Calculated properties

## aqueous Si-Si bond cleavage of Si(OH)-Si by HF₂⁻ plus NH₄⁺, ten-atom silicon cage capped with H, corner site, as on the (111) face (cluster model), 3 extra explicit H2O, [preassociated etchant] = 1 M, associative mechanism
r2SCAN-D4/SMD//B3LYP-D4 results
remark: this method missed its lab check
Gibbs free energy of the reactant complex relative to the separated reactants at 25 °C: 13.5 kJ mol⁻¹
activation free energy from the separated reactants to the first transition state (Si–F bond formation) at 25 °C: 51.8 kJ mol⁻¹
ΔG(INT1, adduct) at 25 °C relative to separated reactants: 43.2 kJ mol⁻¹
relative free energy of the bond-cleaved second intermediate bearing a new group on its center (25 °C, sum of isolated reactants set to zero): 58.7 kJ mol⁻¹
Gibbs energy ΔG of transition state 3 (involving 2 hydrogen transfers) at 25 °C referenced to the reactants at infinite separation: 63.5 kJ mol⁻¹
product-complex free energy at 25 °C, referenced to the free reactants: -52.8 kJ mol⁻¹

## Ni₂Al₃ in P3̄m1, no. 164, diffusion of interstitial Ar, direction of minimum diffusion coefficient: [001]
r2SCAN+rVV10 + harmonic transition-state theory on rescaled r2SCAN geometries and vibrations results
remark: not checked against measurements; one saddle of the network is mostly a move of host atoms, with an assumed prefactor; most of the impurity would be trapped at vacancies, so a measured diffusivity would be lower; reaching this path from the most stable site may cost more
log10 diffusivity (m²/s, T = 100 °C): -49.3
log10 diffusivity (m²/s, T = 400 °C): -29.7
log10 diffusivity (m²/s, T = 800 °C): -20.7
diffusion activation energy Q (from the slope of the Arrhenius plot at 400 °C): 3.25 eV
log₁₀[D₀/(m² s⁻¹)] at 400 °C: -5.4

## HCHO* → CH₂* + O* on EtCp-precovered Ir(111) (1.9 EtCp/nm²), A = 1.61 nm²
harmonic transition-state theory on RPBE//rev-vdW-DF2 results
remark: any barrier to entering the layer is left out
log10(sr) at 300 °C, with sr the reactive sticking coefficient without blocking by the layer: -14.7

## amorphous In-Zn-O with In:Zn = 1:1, O atom (of a hydroxyl; neighbours Zn at 2.18 Å (which has 5 O), In at 2.24 Å (5 O), In at 2.25 Å (5 O); H at 0.986 Å; 0.99 Å from the defect) at interstitial H (charge +1; as a hydroxyl; nearest metals Zn at 2.3 Å, Zn at 2.3 Å, Zn at 2.6 Å, In at 2.6 Å and In at 2.8 Å), 1 eV broadening, energies calibrated against the measured ZnO peak
r2SCAN with half a core hole results
remark: such values missed their lab check; a learned potential made the glass
leading-edge position of the O K-edge XAS at σ_abs = 0.25 Mb: 532.72 eV
absorption-weighted mean photon energy ⟨E⟩ at the O K edge from 528 to 548 eV: 539.94 eV
O K-edge XAS peak position (1st of 2 peaks): 534.6 eV
energy position of oxygen K-edge XANES peak 2 of 2: 540.2 eV

## monoclinic ZrO2 in P21/c, N on O's site next to Y on Zr's site, charge +1, spin 1/2, on the O site with 3 Zr at a mean 2.09 Å, about C1 symmetry, nucleus: Zr with 6 O at 2.07 to 2.28 Å and 1 N at 2.28 Å, 2.28 Å from the atom with the most spin
r2SCAN on HSE06 geometries results
remark: the isotropic part is numerically unsure by about 3 MHz; the isotropic part lacks core polarization; in a test radical the isotropic part was over 25% off the all-electron value
isotropic hyperfine parameter a for zirconium-91: 10.5 MHz

## V_O with added N near the a-HfO₂/a-In₂O₃ interface, 2.4 Å deep in a-In₂O₃, measured from interface 1
HISS results
remark: one site in one model; a lower structure may be missing; includes a wider rearrangement of the stack; not checked against measurements
N binding energy with EF at the valence band edge of a-In₂O₃ (free-atom reference, positive = bound): 8.44 eV
energy required to remove the N atom to a free atom, with the Fermi level at midgap of amorphous In₂O₃: 3.99 eV

## [Sn(C₆H₅O₇)(OH)₃]2- (solvent: water), octahedral, singlet, ligand bound by 1 alcohol O and 2 carboxyl O, protonated at carboxyl O; ligand, in any protonation state: citrate
ωB97M-V/SMD//B3LYP-D4 with 12 explicit outer waters results
sum of IAO charges on the outer-shell water molecules: -0.63 e

## amorphous In-Ga-Zn oxide (In:Ga:Zn = 1:1:4), Zn atom (bonded to 4 O; 3.97 Å from the defect) at an O vacancy with one H 3.8 Å away (charge -1; as H on metal; the missing O was bonded to 1 In, 1 Ga and 2 Zn; the metals nearest to the vacant site are Zn at 1.6 Å, In at 1.6 Å, Zn at 2.1 Å, Zn at 2.4 Å and Ga at 2.9 Å)
r2SCAN results
remark: not checked against measurements; a learned potential made the glass; it may ionize in a larger cell; metals trap two of the electrons, and in HSE06 such forms are almost never as stable as charge +1; without the cell's charged background, about 0.2 eV higher per unit of positive charge; with the core hole its sign may differ
initial-state ΔBE(Zn 1s) vs. the Zn mean in the defect-free film: 0.16 eV
ΔEB(Zn 1s, initial state) with respect to the same site in the defect-free cell: 0.01 eV

## the product complex of the gas-phase ligand exchange Mo(CH2CHCH2)4 + BH3 → MoH(CH2CHCH2)3 + BH2CH2CHCH2, singlet
ωB97X-D3(BJ) results
S_rel (298 K, 1 bar, separated reactants as zero): -121.1 J/(mol K)
r_Mo–B (extra reactant–reactant bond): 2.39 angstrom
order of the additional molybdenum-boron bond between the two reacting species from Mayer analysis: 0.46
r_Mo–H (extra reactant–reactant bond): 1.89 angstrom
order of the additional molybdenum-hydrogen bond between the two reacting species from Mayer analysis: 0.33
sum of Hirshfeld charges on the atoms of the first reactant: 0.18 e

## hexagonal La2O3 in P-3m1, N on O's site next to Y on La's site, charge 0, spin 1/2, on the O site with 6 La at a mean 2.73 Å, about Cs symmetry, nucleus: La with 6 O at 2.35 to 2.73 Å and 1 N at 2.87 Å, 2.87 Å from the atom with the most spin
HSE06 results
Voronoi spin population of the atom: -0.001 electrons
integrated d spin density inside the atomic PAW sphere: -0.002 electrons

## hafnium zirconate in P1̄, no. 2, substitutional As impurity at the O site, ordered alloy, Wyckoff position 2i with 1 Hf, 2 Zr and 1 O neighbors at an average distance of 2.20 Å, most favorable growth conditions for this defect, Δμ_As = 0 eV, Δμ_O = -4.18 eV
r2SCAN with HSE06 band edges results
remark: not checked against measurements
formation energy in the +2 charge state with the Fermi level at the valence band maximum: -1.38 eV
formation energy in the -2 charge state with the Fermi level at the valence band maximum: 13.79 eV

## Ni₃₆Al₂₄N₄₀ with an amorphous structure, melt-quench structure, FM start, frozen ions, spin-up and spin-down conductivities added
LDA + Kubo-Greenwood on PBEsol geometries results
remark: the same calculation in PBEsol missed its lab check on glasses; spin mixing could raise it; the true value may be far higher, owing to localization; functionals differ widely on it; some light atoms bonded to each other; its elements have begun to separate, so it may depend on the cell's size; not fully relaxed; a learned potential made the glass
zero-temperature resistivity: 465 μΩ-cm

## BAs (space group F-43m) doped with S to 1.1×10²¹ cm⁻³ (3.12% substitution of As), neutral dopants in a periodic supercell, undoped r2SCAN lattice parameters, without SOC
TASK on r2SCAN geometries results
remark: not checked against measurements
εF − εc for the undoped host with a jellium background at matched electron concentration: 0.313 eV

## H interstitial in amorphous In-Si-O (In:Si = 14:1)
DD-PBE0 results
remark: a learned potential made the glass; not checked against measurements
σ(Em,min) over sites, proton hop to another O, q = +1: 0.14 eV

## h-boron nitride, pair made of a substitutional Al impurity at the B site and a substitutional C impurity at the B site, at the measured lattice, charge -1, C1 symmetry, local vibrational mode: the only one
r2SCAN results
remark: the defect's name may not fit its relaxed structure; may lie within the host's longitudinal optical band
fraction of the mode's kinetic energy localized on the defect's C atom: 0.43
fraction of the mode's kinetic energy on one N atom 1.31 Å from the defect C atom: 0.22
fraction of the mode's kinetic energy on one N atom 1.38 Å from the defect C atom: 0.04
tilt of the defect C atom's oscillation direction away from the c-axis: 88 deg

## beryllium interstitial in amorphous Ta₄N₅, atom relaxed after insertion at the largest voids, unweighted mean over sites
r2SCAN results
remark: a learned potential made the glass
magnetic moment of Be at the easiest hop's saddle: 0 μB
d_min(Be–X), X = any atom, at the lowest-energy-barrier saddle point: 1.66 angstrom